Simulation summary

diamond cubic Si (space group Fd-3m), O migration by the interstitial mechanism, path: the lowest for long-range travel, charge 0 by DFT (r2SCAN) (remark: a doubtful electronic state; a loosely converged saddle; this method missed its lab check) => minimum hopping barrier among orientations at ε = -1% under uniaxial stress σ ∥ [110] 2.496 eV